Simulation summary

| compound | space group | system | functional | (0001) out-of-plane strain [%] |
|---|---|---|---|---|
| PbSSnTe | R3m | biaxial ε∥ = -0.5%, (0001) plane | DFT (PBEsol) | 0.538 |
| CdHgSTe | R3m | +1.5% biaxial strain in the (0001) plane | DFT (PBE) | -1.158 |
| AsIn3NSb | P3m1 | biaxial ε∥ = -0.8%, (0001) plane | DFT (PBEsol) | 0.517 |
| 14H-carborundum | P3m1 | biaxial ε∥ = -0.8%, (0001) plane | DFT (PBEsol) | 0.182 |
| Mo2SeTe7W2 | P3m1 | biaxial ε∥ = -1%, (0001) plane | rev-vdW-DF2 | 0.485 |
| SiC4 | R3m | -2% biaxial strain in the (0001) plane | DFT (PBE) | 0.390 |
| Al2AsP | R3m | biaxial ε∥ = -3%, (0001) plane | DFT (PBE) | 1.563 |
| Al3As2In2P3 | R3m | biaxial ε∥ = +2.4%, (0001) plane | DFT (PBEsol) | -1.320 |
| 2H-copper indium oxide | - | biaxial ε∥ = +2.4%, (0001) plane | DFT (PBE) | -1.461 |
| lithium tantalum niobium oxide (Li2TaNbO6) | R-3 | biaxial ε∥ = +1.5%, (0001) plane | DFT (PBEsol) | -1.073 |
| tungsten molybdenum rhenium sulfide (WMo2ReS8) | P-6m2 | biaxial ε∥ = -1.2%, (0001) plane | PBE+D3(BJ) | 0.687 |
| Nb2Ti3W3N8 | P3m1 | +1% biaxial strain in the (0001) plane | r2SCAN meta-GGA | -0.401 |